## W3Ir2Ni (space group P4/mmm)
PET-OMat-S (machine-learned potential) results
formation energy: -0.15 eV/atom

## PtTlPO6 (space group #149)
r2SCAN results
formation energy: -1.26 eV/atom

## SnLa3O2 (space group #139)
SOGGA11 results
formation energy: -2.03 eV/atom

## Fe3LaGe2 (space group #194), moments aligned ferromagnetically
PBEsol results
formation energy: -0.43 eV/atom

## IrCuS4 (space group P2/m)
PBEsol results
formation energy: -0.32 eV/atom

## Co4Ni2MoNb (space group #65)
r2SCAN results
remark: doubtful: it includes the strain energy of another functional's geometry
formation energy: 0.02 eV/atom

## Ge7Si2C3 (space group P3m1)
PET-OMAD-S (machine-learned potential) results
formation energy: 0.44 eV/atom

## SrAgAuSiTe3Se (space group P1)
WC results
remark: doubtful: it includes the strain energy of another functional's geometry
formation energy: -0.42 eV/atom

## Sr2PdLiAs2 (space group Pmmn)
PBEsol results
formation energy: -0.96 eV/atom

## Pd2F5 (space group #15)
PBEsol results
formation energy: -1.17 eV/atom

## Ti2Sn3S5Se5 (space group Cm)
PET-OMat-S+D3(BJ) (machine-learned potential) results
formation energy: -0.74 eV/atom

## MoMnS4Cl (space group #129)
rVV10 results
formation energy: -0.55 eV/atom

## NiCuAl4 (space group C2/m)
PBEsol results
formation energy: -0.21 eV/atom

## InPt6Co (space group #123)
PBEsol results
remark: not the ground state
formation energy: -0.19 eV/atom

## CsTl2TaSe4 (space group I-42m)
PET-OMat-S (machine-learned potential) results
formation energy: -0.80 eV/atom

## Zn3Pt (space group #139)
r2SCAN results
formation energy: -0.44 eV/atom